DFT (PBEsol) gives CaLa2InN (P4/mmm, #123) a DOS within ~0.4 eV of EF of 0.534 states/eV per atom and a highest Γ-point phonon frequency of the simulation cell of 361.2 cm-1.
vdW-DF2 gives Sc6AlGaSi4 (C2/m, #12) ((001) in-plane biaxial strain of +0.8%) a DOS within ~0.4 eV of EF of 0.621 states/eV per atom, an E(ε) − E(0) of 1.395 meV per atom and an average in-plane stress (tensile positive) of 1.565 GPa.